When an H atom (neighbours In at 1.82 Å (which has 5 O), In at 1.91 Å (6 O); nearest O at 2.29 and 2.37 Å) at interstitial H (charge -1; as H on metal; nearest metals In at 1.8 Å, In at 1.9 Å, Ga at 2.8 Å, Ga at 3.0 Å and Ga at 3.7 Å) in a-InGaO (In:Ga = 3:1) is calculated with HSE06 on r2SCAN geometries (remark: such values missed their lab check, which had only other elements; a learned potential made the glass; usually not the lowest form at this charge), the quadrupole coupling C_Q of ²H is 0.060 MHz and the field-gradient asymmetry η is 0.37.
When F-43m InAs with [Be_In] = 1.1×10²¹ cm⁻³ (6.25% of In sites) (ordered neutral dopants, r2SCAN+rVV10 lattice parameters of the pristine host, spin-orbit coupling neglected) is calculated with TASK on r2SCAN geometries (remark: not checked against measurements), the band velocity relative to the undoped band's (corrected for the array's band folding, at the Fermi surface) is 0.96, the spectral weight kept by the unfolded band (at the Fermi surface) is 96 %, the share of the band on Be (at the Fermi surface) is 0.8 % and the share of the band on the replaced atom before doping (at the Fermi surface) is 1.6 %.
When one CO2 molecule in amorphous SiO2 of ordinary density, built by bond switching is calculated with PBE0-D3(BJ) on r2SCAN+rVV10 geometries (remark: not checked against measurements; the glass is a bond-switching model), the solution energy at the lowest site (from the free gas, negative if bound, median over 5 cells) is -0.42 eV.
When an In atom (bonded to 6 O; 3.92 Å from the defect) at an O vacancy (charge 0; the missing O was bonded to 2 Ga and 1 Zn; nearest metals Zn at 1.5 Å, Ga at 1.6 Å, Ga at 2.3 Å, Ga at 2.5 Å and Ga at 3.4 Å) in amorphous In-Ga-Zn oxide (In:Ga:Zn = 2:1:1) is calculated with HSE06 on r2SCAN geometries (remark: such values missed their lab check, which had only other elements; a learned potential made the glass), the quadrupole coupling C_Q of ¹¹⁵In is -183 MHz.
We ran harmonic transition-state theory on rev-vdW-DF2 on MoF₆(ads) → MoF₅(ads) + F(ads) on Mo(110) at a F precoverage of 10.7 nm⁻² (1.12 nm² surface supercell) (remark: this method missed its lab check on clean surfaces' barriers; the layer rearranges into a higher form than its reference, and a lower one may exist; the layer has a lower arrangement that the search missed; DFT didn't follow the whole path; may be too fast, as any rise to the separated fragments isn't counted) and found that its log10 of the forward rate constant in s⁻¹ (200 °C) is 8.9, its log10 of the forward rate constant in s⁻¹ (300 °C) is 9.5 and its log10 of the forward rate constant in s⁻¹ (400 °C) is 9.8.
We ran HISS on interstitial F in monoclinic ZrO2 in P21/c (net spin 2 μB at charge +1 and 1 μB at charge 0, in a metastable form at charge 0) (remark: the same atoms are lower as another defect; such values missed their lab check) and found that its vertical emission energy if radiative (electron capture at charge +1) is 3.23 eV.
When one Ar atom in borophosphosilicate glass with three B and two P to 14 Si (modelled as Si28B6P4O75) (at one cell's bottleneck, in a ring of 5 Si, 1 B, 1 P and 7 O atoms, centred 2.04 Å from the nearest atom of the undisturbed glass, closest contact Ar to O 2.60 Å) is calculated with PBE0-D3(BJ) on r2SCAN+rVV10 geometries (remark: not checked against measurements; the glass is a bond-switching model), the barrier to permeation (highest point of the easiest path through the glass, relative to the free gas) is 1.12 eV and the barrier to diffusion (highest point of the easiest path through the glass, relative to the lowest site) is 1.25 eV.
We ran HSE06 on Cl replacing O paired with H in an interstitial position in alpha-Al₂O₃ (global-minimum configuration found for each charge state) (remark: not checked against measurements) and found that its change in formation energy at a hydrostatic volume change of -1.5% (charge +2, Fermi level at the valence band top) is 403 meV, its change in formation energy at a hydrostatic volume change of +1.5% (charge +2, Fermi level at the valence band top) is -398 meV, its change in formation energy at -2% biaxial strain in the (001) plane (charge +2, Fermi level at the valence band top) is 786 meV, its change in formation energy at +2% biaxial strain in the (001) plane (charge +2, Fermi level at the valence band top) is -334 meV, its change in formation energy at -1% strain under uniaxial stress along [100] in the most favourable orientation (charge +2, Fermi level at the valence band top) is 116 meV and its change in formation energy at +1% strain under uniaxial stress along [100] in the most favourable orientation (charge +2, Fermi level at the valence band top) is -98 meV.
We ran r2SCAN on substitutional Te on the Pt site at the maximum of the generalized stacking fault energy (GSFE) curve for 1/6[112̄] slip on the (111) plane in Pt in Fm3̄m and found that its Bader charge of Te (on the site nearest the fault plane) is 0.82 e, its distance from Te to its nearest atom (on the site nearest the fault plane) is 2.795 Å, its Bader charge of Te (far from the fault) is 0.84 e, its distance from Te to its nearest atom (far from the fault) is 2.81 Å and its relaxation volume (far from the fault) is 6.0 Å³.
When the gas-phase reaction Ni2Cl4 → 2 NiCl2 is calculated with ωB97M-V//PBE0-D3(BJ) (remark: not checked against measurements; spin-contaminated; a ground state's spin is unsure), the dissociation enthalpy at 298 K is 129.8 kJ/mol.
We ran transition-state theory on RPBE//r2SCAN+rVV10 on the reaction Si-H* + SiH2Cl2 → Si-SiH2Cl* + HCl (ligand exchange on a hydrogen-ended surface) on Si₀.₅Ge₀.₅(100)-(2×1):H surface (one H per dimer atom) (surface cell area 1.22 nm²) (remark: not checked against measurements; one random arrangement of the alloy) and found that its log10 of the rate of crossing the barrier in s⁻¹ (from the gas at 1 Torr, per free site, 100 °C) is -29.2, its log10 of the rate of crossing the barrier in s⁻¹ (from the gas at 1 Torr, per free site, 200 °C) is -22.6, its log10 of the rate of crossing the barrier in s⁻¹ (from the gas at 1 Torr, per free site, 300 °C) is -18.3 and its log10 of the rate of crossing the barrier in s⁻¹ (from the gas at 1 Torr, per free site, 400 °C) is -15.2.
We ran r2SCAN on V_Au–V_Al complex in AuAl₂ in Fm3̄m (remark: not checked against measurements) and found that its binding energy (positive if they attract) (Al vacancy and Au vacancy) is 0.25 eV.
We ran r2SCAN on a free-standing 0.73 nm thick (010) film of TiSi in Pnma (4 atomic layers) (remark: not checked against measurements) and found that its excess energy over the bulk crystal (0 K) is 0.508 eV/atom and its excess energy per nominal surface area (0 K) is 2.01 J/m².
When the halfway point of the 1/2[11̄1](110) slip path in a random bcc W₀.₆₆₇Ti₀.₃₃₃ alloy (segregation not included) is calculated with r2SCAN (remark: not checked against measurements; this method probably overstates the magnetism), the generalized stacking fault energy is 1260 mJ/m².
When BuPO3H2 adsorbed on bare W(110) (coverage 0.67 per nm², reacted: split into C4H10PO2 (on W) and OH (on W), 1 P-O bond opened) is calculated with r2SCAN+rVV10 (remark: this method missed its lab check; other products may be lower), the reactive adsorption energy from the gas (negative if exothermic) is -3.77 eV.
When Se replacing O in m-HfO₂ (oxygen site having 3 hafnium neighbours, mean distance 2.08 Å, excess of spin-up over spin-down worth 1 μB at charge +3 and 0 μB at charge +2) is calculated with HISS (remark: it has rearranged away from the named sites; one charge is never the lowest (negative U); this method missed its lab check), the transition level above valence band (+3/+2) is 1.67 eV and the transition level below conduction band (+3/+2) is 4.90 eV.
When an O atom (bonded to 1 In and 3 Zn; 2.62 Å from the defect) at an O vacancy holding one H (charge +1; as H on metal; the missing O was bonded to 1 In and 3 Zn; nearest metals Zn at 1.6 Å, Zn at 2.3 Å, In at 2.3 Å, Zn at 2.9 Å and Zn at 3.6 Å) in a-InZnO (In:Zn = 1:2) is calculated with HSE06 on r2SCAN geometries (remark: such values missed their lab check; a learned potential made the glass; includes a lasting rearrangement of the glass), the quadrupole coupling C_Q of ¹⁷O is 1.28 MHz.
We ran r2SCAN+rVV10//rev-vdW-DF2 on the reaction Ni(acac)* → Ni(CH3C(O)CHC(CH2)O)* + H* on Ni/Si-terminated NiSi(010) (axes b < a < c) (acac: acetylacetonate) (remark: the same calculation in rev-vdW-DF2 missed its lab check) and found that its activation barrier from the adsorbed reactant is 0.87 eV.
We ran r2SCAN+rVV10 on wurtzite GaN with Mg on 4.17% of the cation sites and Si on 4.17% of the cation sites (stress-free, one quasi-random Ga44Mg2Si2N48 cell) (remark: not checked against measurements) and found that its lattice constant a is 3.173 Å and its lattice constant c is 5.165 Å.
When the first transition state in the aqueous cleavage of the Si-N bond of Si(OSiH3)2(OH)-NHSiH3 (a cluster model of silicon oxynitride) by water (3 further explicit waters, in pure water, associative path; at this point: Si-O forms) is calculated with ωB97M-V/SMD//B3LYP-D4, the Si-N Wiberg bond order (bond to the leaving group) is 0.75, the intrinsic atomic orbital charge on the central Si is 1.84 e, the intrinsic atomic orbital charge on the leaving N is -1.17 e and the Si-O Wiberg bond order (forming bond) is 0.23.
We ran rev-vdW-DF2 on the reaction Zr(N(CH3)2)2* + H* → Zr(N(CH3)2)* + HN(CH3)2* on Si-terminated ZrSi2(021) (axes c < a < b) (remark: this method missed its lab check; the saddle is only one stage's, and another may be higher; DFT didn't follow the whole path) and found that its activation barrier from the separately adsorbed reactants is 1.11 eV.
When interstitially incorporated Mo in amorphous Ta₂O₅ (net charge 0, mean of per-cell minimum-energy sites) is calculated with r2SCAN (remark: this method missed its lab check; a learned potential made the glass), the distance from Mo to its nearest atom is 2.10 Å.
When one N2 molecule in Si₂N₂O in non-crystalline form (at one cell's bottleneck, in a ring of 6 Si, 5 N and 1 O atoms, centred 1.88 Å from the nearest atom of the undisturbed glass, closest contact N to O 2.18 Å, at the transition state) is calculated with r2SCAN+rVV10 (remark: a learned potential made the glass; for the intact gas, which may also react with the glass), the harmonic wavenumber of the guest with the glass held still (highest mode) is 2310 cm-1, the harmonic wavenumber of the guest with the glass held still (2nd highest mode) is 490 cm-1, the harmonic wavenumber of the guest with the glass held still (3rd highest mode) is 440 cm-1, the harmonic wavenumber of the guest with the glass held still (4th highest mode) is 240 cm-1 and the harmonic wavenumber of the guest with the glass held still (5th highest mode) is 180 cm-1.
We ran r2SCAN on a freestanding 1.16 nm thick membrane with (110) surface orientation, made of Ag in Fm3̄m (8 atomic layers thick, [001] transport direction, T = 300 K) (remark: not checked against measurements) and found that its ballistic conductance per width (Fermi level shifted by -0.2 eV) is 11.4 G₀/nm, its ballistic conductance per width (Fermi level shifted by -0.1 eV) is 11.7 G₀/nm, its ballistic conductance per width (Fermi level shifted by +0.1 eV) is 11.4 G₀/nm and its ballistic conductance per width (Fermi level shifted by +0.2 eV) is 11.5 G₀/nm.
We ran HSE06 on an O vacancy in amorphous In-Ga oxide (In:Ga = 1:5) (remark: a learned potential made the glass; not checked against measurements) and found that its standard deviation over samples of the long-range migration barrier from the deepest site (charge +2) is 0.23 eV.
We ran r2SCAN on an In atom (bonded to 5 O; 3.80 Å from the defect) at interstitial H (charge -1; as H on metal; nearest metals Zn at 1.7 Å, Ga at 1.7 Å, Ga at 3.1 Å, In at 3.4 Å and In at 3.4 Å) in amorphous InGaZnO4 (remark: not checked against measurements; a learned potential made the glass; usually not the lowest form at this charge; includes a lasting rearrangement of the glass; without the cell's charged background, about 0.2 eV higher per unit of positive charge; with the core hole its sign may differ) and found that its initial-state In 1s binding-energy shift (relative to its element's mean in the defect-free film) is 0.16 eV and its initial-state In 1s binding-energy shift (relative to the same atom without the defect) is -0.25 eV.
When the transition state of the gas-phase abstraction ScCl3 + SiH3 → ScCl2 + SiH3Cl (doublet path) is calculated with ωB97X-D3(BJ), the Sc-Cl distance (breaking bond) is 2.47 Å, the Sc-Cl Mayer bond order (breaking bond) is 0.50, the Si-Cl distance (forming bond) is 2.24 Å and the Si-Cl Mayer bond order (forming bond) is 0.74.
We ran LAK on r2SCAN geometries on an In atom (bonded to 5 O; 3.95 Å from the defect) at an O vacancy (charge 0; the missing O was bonded to 1 In, 1 Ga and 1 Zn; nearest metals In at 1.4 Å, Zn at 1.9 Å, Zn at 2.7 Å, Ga at 3.1 Å and In at 3.4 Å) in amorphous phase of In-Ga-Zn-O with 4:2:3 cation stoichiometry (remark: such values missed their lab check, which had only other elements; a learned potential made the glass) and found that its quadrupole coupling C_Q of ¹¹⁵In is 145 MHz.
We ran rev-vdW-DF2//PBE0-D3(BJ) on the gas-phase reaction Ti(CH3CH(CH3)O)4 → Ti(CH3CH(CH2)O)(CH3CH(CH3)O)2 + CH3CH(CH3)OH (remark: the same calculation in ωB97M-V missed its lab check on main-group barriers; the saddle lies below the separated products) and found that its activation enthalpy at 298 K (one step) is 183.5 kJ/mol.
When an adlayer of NO on Si-terminated HfSi(210) (axes b < c < a) (1.07 nm² cell) is calculated with r2SCAN+rVV10//rev-vdW-DF2 (remark: not checked against measurements; the surface itself rearranges; at best metastable in rev-vdW-DF2), the mean adsorption energy per adsorbate (negative if bound) (9.4 per nm²) is -2.51 eV and the mean adsorption energy per adsorbate (negative if bound) (10.3 per nm²) is -2.39 eV.
We ran ωB97M-V//ωB97X-D3(BJ) on the gas-phase dissociation InMe(OAc)⁺ → InMe + OAc⁺ (rearranged) (remark: not checked against measurements) and found that its dissociation energy at 0 K is 4.10 eV.
We ran rev-vdW-DF2 on the reaction Ru(dmbd)(CO)3* → Ru(dmbd)(CO)2* + CO* on Ru(0001) (dmbd: 2,3-dimethylbutadiene) (remark: this method puts whole depositions too far uphill; a ligand is bound by another atom than usual) and found that its reaction energy (each species adsorbed separately) is -0.43 eV.